Formula & System & Functional & Remark & Result \\
\hline
one H2 molecule on free-standing graphene with a divacancy rebuilt as three pentagons and three heptagons & - & RPBE-D3(0) on r2SCAN+rVV10 geometries & r2SCAN+rVV10 missed its lab check on the few such cases measured; one such state, which may not be the lowest & energy relative to the free gas (dissociated and chemisorbed) -0.16 eV \\
Al replacing Si at the Σ = 9 (221)[1-10] symmetrical tilt grain boundary in C1 (fluorite) CoSi₂ & with 0.79 solute atoms per square nanometre & DFT (r2SCAN) & - & shortest Al-Co distance 2.42 Å; shortest Al-Si distance 2.65 Å; Bader charge of the Al solute 2.11 e; expansion normal to the boundary, relative to the clean one 0.02 Å \\
CH₃CH₂I(ads) → CH₂CH₂I(ads) + H(ads) on MeCp-covered Ir(111) (1.9 MeCp/nm²) & supercell area of 1.61 nm² & optB88-vdW//rev-vdW-DF2 & the same calculation in rev-vdW-DF2 missed its lab check on clean surfaces' barriers; the clean surface's cell may differ in width; further bonds break past the saddle & energy of the transition state less that on the clean surface, both relative to the gas 0.33 eV \\
Hf_Zr in a-ZrB₂ & site-averaged & RPBE on r2SCAN geometries & not checked against measurements; a learned potential made the glass & substitution energy (against bulk Hf and bulk Zr) 0.11 eV \\